Compound, Space group, Functional, Remark, Energy of mixing from NiS6F2 and NiSe6F2 in the P-1 structure [meV/atom]
NiSe4S2F2, Cm, r2SCAN+rVV10, doubtful: it includes the strain energy of another functional's geometry, 13.61
NiSe5SF2, P1, BEEF-vdW, doubtful: it includes the strain energy of another functional's geometry, 4.327
NiSeS5F2, P1, BEEF-vdW, doubtful: it includes the strain energy of another functional's geometry, 0.696